Simulation summary

Q: What does OFR2 give for W$_{\mathrm{Hg}}$ in stannite Cu$_{2}$HgSiTe$_{4}$ (on 1 of 4 sublattice sites) (remark: doubtful: the moment doesn't fit the electron count, so bands are partly filled on this k-mesh)?
A: The computed highest occupied to lowest unoccupied eigenvalue gap is 0.000 eV.

Q: What does vdW-DF3-opt2 give for Cd$_{\mathrm{Bi}}$ (3-fold site) in pilsenite (Bi$_{4}$Te$_{3}$) (on 1 of 16 sublattice sites)?
A: The ΔE$_{sub}$ is 0.9 eV.

Q: What does rigid-ion Morse (force field) give for the orthorhombic strontium stannate(001) surface (#62) (d$_{slab}$ = 8.6 Å)?
A: The E$_{surf}$ is 1.7 J/m².

Task: estimate the SevenNet-0 (machine-learned potential) result for cubic Sc$_{6}$Al$_{2}$O (#225).
Answer: longitudinal wave speed c$_{L}$ in a polycrystal 6.658 km s⁻¹, aggregate shear-wave velocity V$_{S}$ 3.304 km s⁻¹ and Debye temperature from elastic wave velocities 416.6 K

Task: estimate the optB88-vdW result for the tetragonal MgPt$_{2}$Al(110) surface (#123) (d$_{slab}$ = 10.2 Å) (remark: doubtful: it includes the strain energy of another functional's geometry).
Answer: E$_{surf}$ 1.5 J/m²

Task: estimate the r2SCAN+rVV10 result for a two-dimensional structure of orthorhombic germanium telluride (GeTe) (#19) (1L).
Answer: cleaving energy 0.3 J/m²

Task: estimate the HISS result for the (100) surface of Tl2ZnF4 (I4/mmm) (4.1 Å film) (remark: doubtful: it includes the strain energy of another functional's geometry).
Answer: E$_{surf}$ 0.2 J/m²

Task: estimate the MS1 result for a (010) slab of YPd$_{6}$Zn$_{5}$ (~12 Å thick ({110} of the parent tetragonal lattice), outermost Pd replaced by Pt).
Answer: electronic DOS in a window of about ±0.2 eV centered on the Fermi energy 0.394 states/eV per atom

Q: What does HISS give for Zr3V2C5 (C2/m)?
A: The electronic DOS in a window of about ±0.4 eV centered on the Fermi energy is 0.258 states/eV per atom.

Q: What does DFT-PBEsol give for Al4AgIrSc2 (Pm, no. 6)?
A: The volume is 17 Å^3/atom.

Q: What does DFT-r2SCAN give for tetragonal SrRhCoSi$_{2}$ (#119)?
A: The lattice parameter a is 4.022 Å and the length of lattice vector c is 10.68 Å.

Q: What does DFT-r2SCAN give for the (110) surface of HfCu2 (I4/mmm) (4.6 Å film)?
A: The electronic DOS in a window of about ±0.2 eV centered on the Fermi energy is 0.405 states/eV per atom.

Task: estimate the MS0 result for hexagonal Ti$_{3}$FePd$_{12}$ (#187) (remark: doubtful: the average over energy may be far from the value at the Fermi level itself, and can even change the other way).
Answer: electronic DOS in a window of about ±0.4 eV centered on the Fermi energy 0.530 states/eV per atom and degree of spin polarisation around E$_{F}$ -9.35 %

Q: What does MEAM (force field) give for monoclinic MnFeCo$_{2}$Ni$_{6}$ (#11)?
A: The K$_{0}$ is 191 GPa.

Q: What does RS-DDH give for Mg3Cd3S2Se4 (P3m1)?
A: The computed widest band gap in the vicinity of the Fermi level is 2.425 eV and the computed highest occupied to lowest unoccupied eigenvalue gap is 2.425 eV.

Q: What does HISS give for monoclinic TaTiCo$_{4}$Al$_{10}$ (#12) (remark: doubtful: the cell and its end members may not have kept one structure)?
A: The mixing energy relative to TiCo$_{2}$Al$_{5}$ and TaCo$_{2}$Al$_{5}$ in the P2/m structure is 0.311 meV per atom.

Q: What does optB88-vdW give for a (010) slab of Sc$_{7}$Rh$_{2}$Se$_{2}$ (thickness ≈ 14 Å, indices referred to the ordered cell, Ir substituted for the outermost Rh)?
A: The work function Φ is 4.1 eV.

Q: What does SevenNet-0 (machine-learned potential) give for S substituting for Sb in InSb (P3m1) (1 in 18)?
A: The ΔE$_{sub}$ is -0.6 eV.

Task: estimate the DFT-r2SCAN result for a sheet of HfTaNb2S8 (C2/m) (1 layer) (remark: doubtful: it includes the strain energy of another functional's geometry).
Answer: formation energy per atom -1.3 eV/atom

Q: What does WC give for a (11$\bar{2}$0) slab of Co$_{3}$Cu (thickness ≈ 7 Å, indexed as {110} in the underlying cubic cell)?
A: The computed energy band gap is 0.0 eV.

Q: What does BLYP give for a neutral Al-on-Zr antisite in Sc2ZrAl6 (P6/mmm) (54-atom cell)?
A: The electronic DOS in a window of about ±0.4 eV centered on the Fermi energy is 0.376 states/eV per atom.

Task: estimate the DFT-HSE06 result for the tetragonal Ca$_{4}$Zn$_{3}$In(100) surface (#139) (d$_{slab}$ = 13.0 Å).
Answer: computed energy band gap 0.0 eV

Q: What does r2SCAN+rVV10 give for the rhombohedral CoCuSn$_{4}$(11$\bar{2}$0) surface (#166) (d$_{slab}$ = 8.8 Å) (remark: doubtful)?
A: The electronic DOS in a window of about ±0.2 eV centered on the Fermi energy is 0.361 states/eV per atom.

Q: What does PBEsol+D3(BJ) give for a (001) slab of SrMg$_{2}$Ag (with a thickness of about 13 Å)?
A: The work function Φ is 3.3 eV.